Within r2SCAN meta-GGA, ordered Sn$_{0.5}$Si$_{0.5}$O$_{2}$ (space group Cmmm) is found to have an elastic Debye temperature of 755.7 K. Within MACE-MPA-0 (machine-learned potential), C$_{2}$MoN$_{3}$Nb$_{4}$ (space group P$\bar{6}$m2) is found to have a bulk modulus of 389 GPa. AgAl$_{2}$IS$_{3}$ (space group Cm) was studied in WC, where its calculated smallest direct gap equals 1.681 eV. ordered Cd$_{0.2}$Zn$_{0.8}$Se$_{0.8}$Te$_{0.2}$ (space group Cm) was studied in PET-OMAD-S (machine-learned potential), where its volume equals 24.5 Å³/atom. Within SevenNet-0 (machine-learned potential), Sr2HfZrO6 (space group Cm) is found to have a bulk modulus of 104 GPa. AgAuCa$_{2}$Co$_{2}$Ge$_{4}$ (space group C222) was studied in r2SCAN meta-GGA (remark: not the ground state; doubtful), where its bulk modulus equals 80 GPa. Within r2SCAN meta-GGA, Fr2BaSrF6 (space group Fm-3m) (-2% biaxial strain in the (111) plane) (remark: doubtful: the cell may not be fully relaxed) is found to have an energy relative to the unstrained cell of 2.773 meV/atom and a mean in-plane stress, positive in tension of -0.930 GPa. ordered Cs$_{0.5}$Rb$_{1.5}$PdTe$_{2}$ (space group C2) was studied in PET-OMat-S (machine-learned potential), where its shear modulus (Hill average) equals 8.09 GPa, its Young's modulus (Hill average) equals 21.51 GPa, its highest zone-centre vibration of the computed cell equals 187.7 cm⁻¹, its energy of mixing from Cs2PdTe2 and Rb2PdTe2 in the Immm structure equals 2.877 meV/atom, its Poisson's ratio (Hill average) equals 0.329 and its longitudinal speed of sound in a polycrystal equals 2.531 km/s. Within DFT (PBEsol), ordered Mg$_{0.25}$Hg$_{0.25}$Zn$_{0.5}$S (space group R3m) (under biaxial strain of +1.2% in the (0001) plane) is found to have a volume of 21.8 Å³/atom. TmBi2O4I (space group P4/mmm) was studied in r2SCAN meta-GGA, where its formation energy equals -2.05 eV/atom. Within HISS+SOC, As$_{6}$In$_{7}$P (space group R3m) is found to have a calculated smallest direct gap of 0.799 eV. Cr$_{5}$Mo (space group C2/m) was studied in PET-OMat-S (machine-learned potential), where its bulk modulus equals 211 GPa. Within HISS, MnRhSnTi (space group F$\bar{4}$3m) is found to have a lowest optical phonon at the zone centre (negative if imaginary) of 221.4 cm⁻¹. Cu$_{2}$VZn$_{3}$ (space group P4/mmm) was studied in r2SCAN meta-GGA, where its resistivity from phonons at 300 K (in the basal plane) equals 9.444 μΩ cm, its resistivity from phonons at 300 K (along c) equals 17.56 μΩ cm and its electrons' mean free path at 300 K equals 10.47 nm. Within r2SCAN meta-GGA, Pb2IrBiO6 (space group R-3) is found to have a lowest optical phonon at the zone centre (negative if imaginary) of 77.22 cm⁻¹. Within r2SCAN meta-GGA, SrCaHf2N4 (space group P4mm) (+1.6% biaxial strain in the (001) plane) is found to have a lowest optical phonon at the zone centre (negative if imaginary) of -80.36 cm⁻¹, a mean electronic relative permittivity of 6.030 and a long-wavelength refractive index (mean over directions) of 2.455.